Simulation summary

Mg5Zn (P4/mmm), (110) surface, 8.9 Å film by PBEsol => work function 3.75 eV
monoclinic LiPoO2Br (P21/m, #11), (001) surface, 21.5 Å film by r²SCAN+D3(BJ)-ATM => surface energy 0.94 J/m2
Cs2Tl3Cl5 (C2/m), (010) surface, 6.8 Å film by HSE06 => ionization potential 5.30 eV
Cd2Hg4SeS5 (P1) by r²SCAN => density 6.619 g/cm³, mean distance to the nearest neighbour 2.563 Å, lattice constant a 7.298 Å, lattice constant b 7.298 Å, lattice constant c 7.307 Å, mean distance from Se to its 4 nearest neighbours 2.655 Å
Mn5Fe2 (C2/c), (100) surface, 10.7 Å film by PBEsol (remark: doubtful) => density of states within about 0.2 eV of the Fermi level 1.096 states/eV per atom, spin polarisation near the Fermi level -9.32 %, largest spin moment on one atom 3.128 μB
Pt3S2Te3Se, 2D sheet by HSE06 (remark: doubtful) => electron affinity 4.37 eV
trigonal Ti8Al2C3N3 (P-3m1, #164) by LDA (remark: doubtful: it includes the strain energy of another functional's geometry) => formation energy -1.34 eV/atom
MgAu5Al (P4/mmm), In substituting for Au (12-fold site), 1 in 20 by PBEsol (remark: doubtful) => density of states within about 0.4 eV of the Fermi level 0.268 states/eV per atom
monoclinic NaBiZr2O6 (C2/m, #12), neutral Na_{i}, 30-atom cell, from the pure elements by vdW-DF-C09 (remark: doubtful: it includes the strain energy of another functional's geometry) => formation energy -0.26 eV
HgGa4Sb4Se (Cm), Te substituting for Sb (site 4 of 4), 1 in 12 by PET-MAD-S 1.6 (machine-learned potential) => substitution energy -0.08 eV
orthorhombic NaAuO2 (Cmcm, #63), (100) surface, 5.4 Å film by PBEsol => ionization potential 4.40 eV
IrRh2Pt (P4/mmm), (110) surface, 3.8 Å film by r²SCAN => surface energy 2.64 J/m2
TaW4Si10 (I4/mmm), Ge substituting for Si (site 5 of 5), 10% Ge by HSE06 => density of states within about 0.4 eV of the Fermi level 0.131 states/eV per atom
tetragonal Be3ZnO4 (I-42m, #121), (100) surface, 6.0 Å film by r²SCAN => theoretical band gap 0.62 eV
rhombohedral Cd4ZnSTe4 (R3m, #160) by LDA (remark: doubtful: the gap is so narrow that the bands may be inverted) => hole mass (harmonic mean over directions) 0.107 m_e
TiRhSi, (100) slab, about 12 Å thick by HSE06 => density of states within about 0.2 eV of the Fermi level 0.450 states/eV per atom
orthorhombic NbCr5RuPd (Pmm2, #25) by PBEsol => density of states within about 0.4 eV of the Fermi level 1.320 states/eV per atom, energy of mixing from Cr6RuPd and Nb6RuPd in the Pm-3 structure 44.70 meV/atom
tetragonal GaAlSb2 (I-42d, #122), (110) surface, 4.3 Å film by HSE06 => surface energy 0.47 J/m2
orthorhombic MgGePAs (I212121, #24) by MGGAC => theoretical band gap 2.07 eV
orthorhombic Li2TlCl3 (Immm, #71) by PET-OMat-S (machine-learned potential) (remark: without LO-TO splitting) => highest zone-center phonon 329 cm-1
rhombohedral Ba4N2F (R-3m, #166), O_{N}, 1 in 8 by HSE06 => substitution energy -3.51 eV
monoclinic In2Te3 (C2/m, #12), 2D sheet, 1 layer by HISS => theoretical smallest direct gap 1.708 eV [experiment: bulk In2Te3 (F-43m): smallest direct gap = 1.14 eV (298 K)]
trigonal W3VS5Se3 (P3m1, #156), neutral v_{S} (site 5 of 5), 36-atom cell by r²SCAN+D3(BJ) => mean outward shift of the defect site's first shell of neighbours -0.024 Å, largest shift of a host atom 0.038 Å
monoclinic YLuSi2 (Pm, #6) by PBEsol => density of states within about 0.4 eV of the Fermi level 0.504 states/eV per atom, shear modulus (Hill average) 71.14 GPa, Young's modulus (Hill average) 172.4 GPa, energy of mixing from YSi and LuSi in the Cmcm structure 8.325 meV/atom, Poisson's ratio (Hill average) 0.211, longitudinal speed of sound in a polycrystal 5.440 km/s